* CrN [Pnma]: PET-OMat-S (machine-learned potential) heat of formation -0.6 eV atom⁻¹; vs lab value: CrN (Fm-3m): formation enthalpy -29.8 kcal/mol (298 K)
* W2CoNi [I4/mmm]: GGA-PBEsol heat of formation 0.0 eV atom⁻¹
* SrLiBiTe3 [P21/m]: PET-OMAD-S (machine-learned potential) heat of formation -0.9 eV atom⁻¹
* CrRu2ZnGa [P4/mmm], 1 + 1 superlattice: AM05 (remark: doubtful: it includes the strain energy of another functional's geometry) heat of formation 0.0 eV atom⁻¹
* ScCoC2 [Amm2]: HSE heat of formation -0.3 eV atom⁻¹
* Cr4Mn6AlIn [P4/mmm], 1 + 1 superlattice: WC (remark: doubtful: it includes the strain energy of another functional's geometry) heat of formation 0.0 eV atom⁻¹
* RbKCdO<sub>2</sub> [I4mm]: RPA@r2SCAN heat of formation -1.2 eV atom⁻¹
* Ta<sub>6</sub>RhSb [Pm-3], 1 + 1 superlattice: r2SCAN+SOC (remark: doubtful: it includes the strain energy of another functional's geometry) heat of formation -0.2 eV atom⁻¹
* cubic CaGeO3 perovskite [Pm-3m]: MACE-MPA-0 (machine-learned potential) heat of formation -2.3 eV atom⁻¹; vs lab value: CaGeO3 (triclinic, P-1): formation enthalpy -1285.3 kJ/mol (298 K)
* ThPbS3 [P21/m]: MACE-MPA-0+D3(BJ) (machine-learned potential) heat of formation -1.5 eV atom⁻¹
* Hf2Zr2C [P4mm], 2 + 2 superlattice: GGA-PBEsol heat of formation -0.3 eV atom⁻¹
* NiAuCuIn [P4<sub>2</sub>/mmc]: MACE-MPA-0 (machine-learned potential) heat of formation -0.1 eV atom⁻¹
* MnFeAl<sub>4</sub> [P4/mmm]: BEEF-vdW heat of formation -0.3 eV atom⁻¹
* Ge<sub>2</sub>HfZrO<sub>6</sub> [Pc], 2 + 2 superlattice: r²SCAN heat of formation -2.7 eV atom⁻¹
* SrCaMg2Cu4 [P4/mmm], 2 + 2 superlattice: GGA-PBEsol heat of formation 0.0 eV atom⁻¹
* WIr<sub>2</sub>Pt<sub>2</sub> [P4/m], 1 + 1 superlattice: GGA-PBEsol heat of formation -0.2 eV atom⁻¹
* YSi<sub>2</sub> [P6/mmm]: GGA-PBEsol heat of formation -0.6 eV atom⁻¹
* ScSbIn2O6 [R3], 1 + 1 superlattice: MACE-MPA-0 (machine-learned potential) heat of formation -2.0 eV atom⁻¹
* eta-Fe<sub>2</sub>C: HSE (remark: doubtful) heat of formation 0.4 eV atom⁻¹; vs lab value: Fe2C (phase not stated): formation enthalpy 20.6 kJ/mol (298 K)
* ZrNiAuAl [P-3m1]: PET-OMat-S (machine-learned potential) heat of formation -0.6 eV atom⁻¹
* Mg2Sn2SbPAs2 [P1], 2 + 2 superlattice: r²SCAN heat of formation -0.3 eV atom⁻¹
* Mn<sub>2</sub>FeIr<sub>2</sub>CoAl<sub>2</sub> [P-4m2]: r2SCAN+rVV10 (remark: doubtful: it includes the strain energy of another functional's geometry) heat of formation -0.5 eV atom⁻¹
* ordered Cu<sub>5</sub>Al<sub>0.5</sub>In<sub>0.5</sub> [P-62m], 1 + 1 superlattice: MACE-MPA-0 (machine-learned potential) heat of formation 0.0 eV atom⁻¹
* ordered Ta<sub>0.5</sub>Nb<sub>0.5</sub>Ir<sub>3</sub> [P-6m2], 1 + 1 superlattice: GGA-PBEsol heat of formation -0.7 eV atom⁻¹